First-principles data

bixbyite In2O3 (Ia-3), Se on O's site, charge 0, atom: In with 5 O at 2.08 to 2.24 Å and 1 Se at 2.49 Å, 2.5 Å from the defect | DFT (r2SCAN) | QTAIM atomic charge of In in the ground state 1.82 e | defect-induced change in the Bader charge on indium -0.12 e
single In adatom on suspended graphene containing a divacancy with its 4 edge atoms alternately replaced by N and O, where it lands | r2SCAN+rVV10 | Bader partial charge of indium 0.77 e | Hirshfeld-partitioned spin magnetization on In 0.00 μ_B | total magnetisation 0 μ_B | shortest In–N interatomic distance 2.46 Å | shortest In–O interatomic distance 2.56 Å
clean InP(110) surface, surface In atom (bonded to 3 P, and to O of the adsorbate; 0.5 Å below the adsorbate-free surface's top heavy atom; one of 2 alike) beside the adsorbed product of the step MoO2Cl2 → MoO2Cl* + Cl*, coverage 0.68 per nm² | r2SCAN on r2SCAN+rVV10 geometries (remark: the product may have lower forms) | atoms-in-molecules (AIM) charge on In in the ground state 0.98 e | Bader atomic charge q(In) in the core-hole final state, hole charge counted 1.15 e
amorphous Si3N4 surface with 4.3 NH2 and 4.3 NH groups per nm², In atom (in C2H6In; bonded to 2 C, and to 2 N of the surface) of reacted InMe3 (split into C2H6In (on N) and CH3 (on Si)), coverage 0.86 per nm² | r2SCAN on r2SCAN+rVV10 geometries (remark: one small patch, and a learned potential made the glass; the surface is metastable, as it has a lower form; other products may be lower) | atoms-in-molecules (AIM) charge on In in the ground state 1.36 e | Bader atomic charge q(In) in the core-hole final state, hole charge counted 1.73 e | adsorbate Bader electron gain in the core-hole state (overstates charge transfer) 0.28
Ge (#227), indium replacing germanium at the intrinsic stacking fault on the (111) plane, charge 0, with its carrier, as in a heavily doped crystal | r2SCAN (VASP) | indium Bader net charge at the nearest site to the fault plane 0.4 e | distance from In on the site closest to the fault plane to its nearest Ge neighbor 2.570 Å | off-center displacement of In at the site closest to the fault plane 0.02 Å | Bader charge on In in the bulk-like region far from the fault 0.4 e | d_min(In–Ge) far from the fault 2.563 Å | off-center displacement of In far from the fault 0.00 Å
added In atom in a-Al2O3, charge +1, mean over cells | DFT (r2SCAN) (remark: a learned potential made the glass) | Bader charge of In at the transition state of migration 0.75 e | net spin moment at the migration saddle point 0 μ_B | NN distance of In (migration transition state, TS) 2.13 Å | strain energy of the glass at the transition state of migration 3.64 eV
ordinary-density a-SiO2 from a bond-switching model, with one extra In atom, charge +3, mean over cells' lowest sites | DFT (r2SCAN) (remark: the glass is a bond-switching model) | Bader partial charge of indium 2.07 e | total magnetisation 0 μ_B
extra In atom in organosilicate glass (SiCOH) with one methyl group to three Si, charge +1, mean over cells' lowest sites | DFT (r2SCAN) (remark: the glass is a bond-switching model) | Bader partial charge of indium 0.90 e | total magnetisation 0 μ_B